Simulation summary

ωB97X-D3(BJ) run on gaseous Sn(CH2SiMe3)Cl3, name: trichloro(trimethylsilylmethyl)tin finished: center–ligand internuclear distance R(Sn–C) = 2.089 Å, center–ligand internuclear distance R(Sn–Cl) = 2.302 Å, smallest C–Sn–Cl bond angle = 111 °, θ_max(C–Sn–Cl) = 115 °, smallest angle subtended at tin by two bonded chlorine atoms = 105 °, maximum Cl-Sn-Cl angle = 106 °
ωB97X-D3(BJ) run on gaseous SnMe(NMe2)3⁻, doublet, anion of: tris(dimethylamido)(methyl)tin finished: center–ligand internuclear distance R(Sn–C) = 2.182 Å, shortest centre–ligand Sn–N bond distance = 2.078 Å, longest centre–ligand distance r_max(Sn–N) = 2.202 Å, smallest C–Sn–N bond angle = 95 °, θ_max(C–Sn–N) = 100 °, smallest angle subtended at tin by two bonded nitrogen atoms = 89 °
ωB97X-D3(BJ) run on gaseous Sn(CH2Ph)Cl3, name: (benzyl)trichlorotin finished: center–ligand internuclear distance R(Sn–C) = 2.118 Å, center–ligand internuclear distance R(Sn–Cl) = 2.301 Å, smallest C–Sn–Cl bond angle = 111 °, θ_max(C–Sn–Cl) = 113 °, θ(Cl–Sn–Cl) = 107 °
ωB97X-D3(BJ) run on gaseous SnMe3(OMe)⁺, doublet, cation of: methoxotrimethyltin finished: center–ligand internuclear distance R(Sn–C) = 2.104 Å, Sn–O interatomic distance = 2.233 Å, θ(C–Sn–C) = 119 °, smallest C–Sn–O bond angle = 95 °, θ_max(C–Sn–O) = 100 °